Simulation summary

amorphous InGaZnO4, Zn atom (bonded to 4 O; to 5 O without the defect; 2.39 Å from the defect) at an O vacancy (charge +2; the missing O was bonded to 1 In and 3 Zn; nearest metals Zn at 2.2 Å, In at 2.2 Å, Zn at 2.4 Å, Zn at 2.5 Å and Zn at 3.3 Å); DFT-r2SCAN (remark: such values missed their lab check; a learned potential made the glass; the sign means little, as η is near 1); nuclear quadrupole coupling constant C_Q of ⁶⁷Zn: -15.7 MHz; EFG asymmetry parameter η: 0.95